compound; space group; theory; remark; mixing energy relative to InNbO4 and InVO4 in the P2/c structure [meV/atom]
In2NbVO8; P2; HSE06; doubtful: it includes the strain energy of another functional's geometry; 6.716